[PET-OMAD-S (machine-learned potential)] monoclinic HfTaVSi6 in P2: E_form = -0.6 eV atom⁻¹
[AM05] rhombohedral Mg3ZnSi2S8 in R-3m (remark: doubtful: it includes the strain energy of another functional's geometry): E_form = -0.8 eV atom⁻¹
[HSE] LiYSe2 in P-3m1: E_form = -1.9 eV atom⁻¹
[DFT-LDA] monoclinic Ag2CdSnSTe3 in Cm: E_form = -0.2 eV atom⁻¹
[r²SCAN] CsInCl2 in C2/c: E_form = -1.6 eV atom⁻¹
[PBEsol+SOC] trigonal SrLaAu2P2 in P-3m1 (remark: doubtful: it includes the strain energy of another functional's geometry): E_form = -1.0 eV atom⁻¹
[GGA-PBEsol] hexagonal LaPdPb in P6_3mc: E_form = -0.7 eV atom⁻¹
[MACE-MPA-0 (machine-learned potential)] monoclinic Ca2HfTiSb4 in P2/m: E_form = -0.7 eV atom⁻¹
[DFT-LDA] Ba2V2Se2OF2 in I4/mmm (remark: not the ground state; doubtful: it relaxed to a cell whose proportions differ from the given one's by over 8%): E_form = -2.4 eV atom⁻¹
[GGA-PBEsol] orthorhombic BaLaNi2Ru2Ge4 in C222: E_form = -0.5 eV atom⁻¹
[SCAN] tetragonal CdCo3Al2 in P4/mmm: E_form = -0.3 eV atom⁻¹
[r2SCAN+D3(BJ)] LaSeBr in P4/nmm: E_form = -2.3 eV atom⁻¹
[r2SCAN+rVV10] La6Ti3O2 in I4/mmm: E_form = -0.7 eV atom⁻¹
[AM05] rhombohedral In2Ga3Sb3As2 in R3m: E_form = -0.1 eV atom⁻¹
[r²SCAN] cubic Ca2HgGe in Fm-3m: E_form = -0.7 eV atom⁻¹
[PET-OMat-S (machine-learned potential)] Ca3Ga6BiSb2 in C2/m: E_form = -0.4 eV atom⁻¹